DFT results

PBE0-D3(BJ)//ωB97X-D3(BJ) run on gas-phase ion-pair formation e⁻ + PH(NMe2) → PH⁻ + NMe2⁺ + e⁻ (remark: not checked against measurements; a ground state's spin is unsure; the ion is taken intact, though it has a lower isomer) finished: thermochemical threshold energy at 0 K = 10.61 eV
r2SCAN+rVV10 run on adsorbate-free AlN(11-20), neutral Ga atom on Al's site, lateral cell size 1.07 nm² finished: change in the cell's outward dipole (with Ga in the top atomic layer, from the slab with Ga in the fifth atomic layer) = -0.02 e Å, change in the cell's outward dipole (with Ga in the second atomic layer, from the slab with Ga in the fifth atomic layer) = 0.02 e Å, change in the cell's outward dipole (with Ga in the third atomic layer, from the slab with Ga in the fifth atomic layer) = 0.00 e Å, change in the cell's outward dipole (with Ga in the fourth atomic layer, from the slab with Ga in the fifth atomic layer) = 0.02 e Å
HSE06//r2SCAN+rVV10 run on InP (110) surface, bare before adsorption, with 5.4 × 10¹⁴ Cl atoms/cm² adsorbed, removal of one surface atom as PCl3(g), A = 1.47 nm² per surface cell (remark: not checked against measurements; a rebuilt layer, which a real surface needn't reach; an upper bound) finished: removal energy (at the easiest site found, with any ligands taken from the surface) = 2.83 eV
RPBE run on the Ru adatom on Si-terminated CsCl-type RuSi(111), ideal cut, lowest-energy termination (remark: the same calculation in r2SCAN missed its lab check on pure metals' adatoms; this ideal face wouldn't be stable in equilibrium) finished: migration barrier = 1.92 eV, activation energy of diffusion, formation plus migration (stoichiometric crystal at 300 °C) = 2.94 eV